When Ba$_{2}$SrSiO$_{5}$ (101) (I4/mcm) is calculated with r2SCAN meta-GGA, the surface energy is 0.70 J/m2.